DFT results

| compound | symmetry | system | theory | remark | result | observed |
|---|---|---|---|---|---|---|
| ZrHfN$_{2}$ | P-6m2, hexagonal | (11-20) surface, 9.4 Å film | PBE | - | density of states within about 0.2 eV of the Fermi level 0.499 states/eV per atom | - |
| Pt$_{4}$GeSi$_{3}$ | Pm, monoclinic | Zn at the Si position (Zn$_{Si}$) (site 1 of 3), 8.33% Zn | revPBE | - | density of states within about 0.4 eV of the Fermi level 0.241 states/eV per atom | - |
| In$_{3}$Ru | P4$_{2}$/mnm, tetragonal | (001) surface, 7.2 Å film | PBE | doubtful: it includes the strain energy of another functional's geometry | surface energy 1.2 J/m2 | - |
| FeLa$_{2}$O$_{2}$S$_{2}$ | C2/m, monoclinic | (010) surface, 5.8 Å film | PBE | - | magnetic moment 0.5 μB/atom | - |
| stishovite (SiO$_{2}$) | P4$_{2}$/mnm, tetragonal | (100) surface, 4.2 Å film | PBEsol | - | ionization potential 8.9 eV | SiO2 (amorphous): ionisation energy = 9.4 eV |
| beta-MoSi$_{2}$ | P6$_{2}$22, hexagonal | - | PBE | - | calculated gap between filled and empty levels 0.055 eV | - |
| B2 AlIr | - | neutral Al vacancy (V$_{Al}$), 64-atom cell, Al-rich | PBEsol | - | formation energy 1.7 eV | - |
| VWHfC$_{3}$ | P3m1, trigonal | (11-20) surface, 4.7 Å film | PBEsol | - | work function 4.2 eV | - |
| Ru$_{4}$GeSi$_{3}$ | R3, rhombohedral | - | r2SCAN | - | calculated widest gap near the Fermi level 0.293 eV; calculated gap between filled and empty levels 0.293 eV | - |
| Mg2Zn3Te5 | Cm | In substituting for Zn (site 3 of 3), 1 in 9 | PBE | doubtful: it includes the strain energy of another functional's geometry | substitution energy 0.9 eV | - |
| Li2ClF | P4/mmm | (110) surface, 16.5 Å film | HSE06+D3(BJ) | - | ionization potential 8.6 eV | - |
| marcasite FeTe$_{2}$ | Pnnm, orthorhombic | (010) surface, 6.3 Å film | PBE | doubtful | work function 4.8 eV | - |